Calculated properties

When CaAs2 (Cmcm) is calculated with DFT-r2SCAN, the ε2 at 3 eV excluding the intraband (Drude) term is 9.3 and the ε2 at 5 eV excluding the intraband (Drude) term is 7.3.
When La2RhGa3 (Cm) is calculated with DFT-r2SCAN, the ε2 at 3 eV excluding the intraband (Drude) term is 13 and the ε2 at 5 eV excluding the intraband (Drude) term is 7.8.
When La2IrGa2 (C2/m) is calculated with DFT-r2SCAN, the ε2 at 3 eV excluding the intraband (Drude) term is 11 and the ε2 at 5 eV excluding the intraband (Drude) term is 7.9.
When Ca3Pd4Si4 (I-43m) is calculated with DFT-r2SCAN, the ε2 at 3 eV excluding the intraband (Drude) term is 9.3 and the ε2 at 5 eV excluding the intraband (Drude) term is 6.0.
When CuNb3Se6 (P63/mcm) is calculated with DFT-r2SCAN, the ε2 at 3 eV excluding the intraband (Drude) term is 9.4 and the ε2 at 5 eV excluding the intraband (Drude) term is 11.
We ran DFT-r2SCAN on ScCuB4 (Pbam) and found that its ε2 at 0.5 eV excluding the intraband (Drude) term is 55, its ε2 at 0.75 eV excluding the intraband (Drude) term is 26, its ε2 at 1 eV excluding the intraband (Drude) term is 15, its ε2 at 1.25 eV excluding the intraband (Drude) term is 13, its ε2 at 1.5 eV excluding the intraband (Drude) term is 14 and its ε2 at 2 eV excluding the intraband (Drude) term is 12.
When Mg2RuGe2 (C2/m) is calculated with DFT-r2SCAN, the ε2 at 3 eV excluding the intraband (Drude) term is 16 and the ε2 at 5 eV excluding the intraband (Drude) term is 9.3.
When Ca3Au4Ga7 (C2/m) is calculated with DFT-r2SCAN, the ε2 at 0.5 eV excluding the intraband (Drude) term is 87, the ε2 at 0.75 eV excluding the intraband (Drude) term is 76, the ε2 at 1 eV excluding the intraband (Drude) term is 60, the ε2 at 1.25 eV excluding the intraband (Drude) term is 43, the ε2 at 1.5 eV excluding the intraband (Drude) term is 37 and the ε2 at 2 eV excluding the intraband (Drude) term is 22.
When LaYS2 (R3m) is calculated with DFT-r2SCAN, the ε2 at 0.5 eV excluding the intraband (Drude) term is 13, the ε2 at 0.75 eV excluding the intraband (Drude) term is 50, the ε2 at 1 eV excluding the intraband (Drude) term is 52, the ε2 at 1.25 eV excluding the intraband (Drude) term is 30, the ε2 at 1.5 eV excluding the intraband (Drude) term is 13 and the ε2 at 2 eV excluding the intraband (Drude) term is 3.9.
We ran DFT-r2SCAN on NiZn (C2/m) and found that its ε2 at 3 eV excluding the intraband (Drude) term is 9.5 and its ε2 at 5 eV excluding the intraband (Drude) term is 7.2.
When YAl6 (P4/nbm) is calculated with DFT-r2SCAN, the ε2 at 0.5 eV excluding the intraband (Drude) term is 73, the ε2 at 0.75 eV excluding the intraband (Drude) term is 75, the ε2 at 1 eV excluding the intraband (Drude) term is 54, the ε2 at 1.25 eV excluding the intraband (Drude) term is 47, the ε2 at 1.5 eV excluding the intraband (Drude) term is 40 and the ε2 at 2 eV excluding the intraband (Drude) term is 34.
When LuNi5 (P6/mmm) is calculated with DFT-r2SCAN, the ε2 at 0.5 eV excluding the intraband (Drude) term is 83, the ε2 at 0.75 eV excluding the intraband (Drude) term is 62, the ε2 at 1 eV excluding the intraband (Drude) term is 40, the ε2 at 1.25 eV excluding the intraband (Drude) term is 33, the ε2 at 1.5 eV excluding the intraband (Drude) term is 26 and the ε2 at 2 eV excluding the intraband (Drude) term is 20.
We ran DFT-r2SCAN on LaMg2Zn (F-43m) and found that its ε2 at 0.5 eV excluding the intraband (Drude) term is 0.44, its ε2 at 0.75 eV excluding the intraband (Drude) term is 7.7, its ε2 at 1 eV excluding the intraband (Drude) term is 23, its ε2 at 1.25 eV excluding the intraband (Drude) term is 27, its ε2 at 1.5 eV excluding the intraband (Drude) term is 17 and its ε2 at 2 eV excluding the intraband (Drude) term is 30.
When Hf3Zr4Co2 (C2/m) is calculated with DFT-r2SCAN, the ε2 at 3 eV excluding the intraband (Drude) term is 16 and the ε2 at 5 eV excluding the intraband (Drude) term is 8.2.
When Ca3IrGa3 (C2/m) is calculated with DFT-r2SCAN, the ε2 at 0.5 eV excluding the intraband (Drude) term is 46, the ε2 at 0.75 eV excluding the intraband (Drude) term is 30, the ε2 at 1 eV excluding the intraband (Drude) term is 21, the ε2 at 1.25 eV excluding the intraband (Drude) term is 21, the ε2 at 1.5 eV excluding the intraband (Drude) term is 21 and the ε2 at 2 eV excluding the intraband (Drude) term is 14.
We ran DFT-r2SCAN on Mg6Sn5Bi (Immm) and found that its ε2 at 0.5 eV excluding the intraband (Drude) term is 82, its ε2 at 0.75 eV excluding the intraband (Drude) term is 24, its ε2 at 1 eV excluding the intraband (Drude) term is 11, its ε2 at 1.25 eV excluding the intraband (Drude) term is 6.2, its ε2 at 1.5 eV excluding the intraband (Drude) term is 4.7 and its ε2 at 2 eV excluding the intraband (Drude) term is 11.